Simulation summary

compound; system; method; remark; result
freestanding (011)-oriented Hf₀.₅Zr₀.₅O₂ thin film 8 cation layers thick, cut from the ferroelectric orthorhombic Pca2_1 phase; polar axis c, Hf and Zr in alternate planes, with 3 HCl taken up on each face per 37 Å² cell; r²SCAN+rVV10; "not checked against measurements; it may have no barrier to the lower form; some molecules are loosely bound and turn easily; sensitive to the arrangement of H; only metastable; the k-mesh can miss a band edge"; electron affinity from the bulk CBM at the negative polar surface 3.88 eV
slab model of the antipolar orthorhombic Pbca ZrO₂ (010) surface (free-standing, 6 cation layers); indexed on a 10.1 × 5.3 × 5.1 Å cell, with 2 × (O replaced by NH) on each face per 51 Å² cell; one-shot HSE06 on r²SCAN+rVV10 orbitals and geometries; "not checked against measurements; sensitive to the arrangement of H; the k-mesh can miss a band edge"; EA (bulk band edge, mean of both faces) 2.91 eV